pristine RuAl (110) facet, surface Al atom (bonded to 6 Ru and 3 Al, and to C and W of the adsorbate; 0.1 Å below the adsorbate-free surface's top heavy atom) beside intact adsorbed W(CO)6, surface coverage 1.00 nm⁻² / RPBE ΔSCF on r²SCAN+rVV10 geometries (remark: its lab check passed, but had no case like this; at best metastable, as a reacted form is lower) / ΔBE(Al 2p3/2) vs. the substrate peak: 0.57 eV
pristine AlN (10-10) facet, surface Al atom (bonded to 3 N, and to F of the adsorbate; 0.1 Å above the adsorbate-free surface's top heavy atom; Al-N 1.88 to 1.92 Å, Al-adsorbate F 1.68 Å; one of 2 alike) beside reacted SF6 (split into F3S (on N) and 3 × F (on Al)), surface coverage 1.08 nm⁻² / HSE06 ΔSCF on r²SCAN+rVV10 geometries (remark: its lab check passed, but had no case like this; other products may be lower) / ΔBE(Al 2p3/2) vs. the substrate peak: 0.88 eV
amorphous Al2O3 with 7.2 F per nm², surface Al atom (bonded to F and 4 O, and to N of the adsorbate; 1.7 Å below the adsorbate-free surface's top heavy atom) beside intact adsorbed NH3, coverage 0.90 per nm² / HSE06 ΔSCF on r²SCAN+rVV10 geometries (remark: its lab check passed, but had no case like this; one small patch, and a learned potential made the glass; the surface is metastable, as it has a lower form; a bond of the surface opens) / ΔBE(Al 2p3/2) vs. the substrate peak: 0.52 eV
bare monoclinic HfO2(001), Al atom (in C2H6Al; bonded to 2 C, and to 2 O of the surface) of reacted AlMe3 (split into C2H6Al (on Hf and O) and CH3 (on Hf)), coverage 0.95 per nm² / HSE06 ΔSCF on r²SCAN+rVV10 geometries (remark: not checked against measurements; the surface is metastable, as it has a lower form; other products may be lower) / Al 2p3/2 BE shift from Al bound to 3 C in gas-phase TMA: -0.52 eV
pristine NiAl (110) facet, surface Al atom (bonded to 6 Ni and 2 Al, and to F of the adsorbate; 0.2 Å above the adsorbate-free surface's top heavy atom) beside reacted CF3 (split into CF2 (on Ni) and F (on Al)), surface coverage 1.08 nm⁻² / PBEsol ΔSCF on r²SCAN+rVV10 geometries (remark: its lab check passed, but had no case like this; other products may be lower) / ΔBE(Al 2p3/2) vs. the substrate peak: 0.34 eV
a-Si3N4 with 4.3 NH2 sites and 4.3 NH sites per nm² of surface, Al atom (bonded to 3 Cl, and to N of the surface) of intact adsorbed AlCl3, surface coverage 0.86 nm⁻² / r²SCAN ΔSCF on r²SCAN+rVV10 geometries (remark: not checked against measurements; one small patch, and a learned potential made the glass; the surface is metastable, as it has a lower form) / Al 2p3/2 binding energy shift relative to Al bonded to 3 Cl in gas-phase AlCl3: -3.84 eV / Al 2p3/2 initial-state shift vs. Al bound to 3 Cl in AlCl3(g): -2.59 eV / Al 2p3/2 BE shift due to final-state effects, referenced to Al with 3 bonded Cl neighbors in AlCl3 vapor: -1.25 eV
dried a-SiO2 with strained, exposed Si atoms and 1.4 free OH groups per nm², Al atom (in C4H10Al; bonded to 2 C, and to O of the surface) of reacted AlEt3 (split into C4H10Al (on O) and C2H5 (on Si)), surface coverage 0.69 nm⁻² / r²SCAN ΔSCF on r²SCAN+rVV10 geometries (remark: not checked against measurements; one small patch, and a learned potential made the glass; the surface is metastable, as it has a lower form; other products may be lower) / Al 2p3/2 core-level shift relative to Al bonded to 3 C in gas-phase AlEt3: 0.48 eV / initial-state part of the Al 2p3/2 shift (relative to Al bonded to 3 C in gaseous AlEt3): 1.01 eV / final-state (screening) part of the Al 2p3/2 shift (relative to Al bonded to 3 C in gaseous AlEt3): -0.53 eV